Calculated properties

compound  symmetry  method  result  expt.
tantalum ditelluride (TaTe2)  No. 160  r2SCAN+rVV10  density 8.75 g/cm³; atomization energy per atom 4.86 eV/atom  TaTe2 (monoclinic, C2/m): density 9.4 g/cm³ (298 K)
SrMgGe2O6  R3  a calculation of effective masses (r2SCAN on HSE06's structure, without spin-orbit coupling)  hole effective mass in the lightest direction 3.14 m₀; maximum eigenvalue of the hole effective-mass tensor 10.91 m₀; energy separation between the highest and second-highest valence bands at the VBM k-point 0.23 eV; smallest splitting between the lowest and next conduction bands near the conduction band minimum 3.00 eV; closest approach in energy of the top valence band to the next lower band around the VBM 0.02 eV  -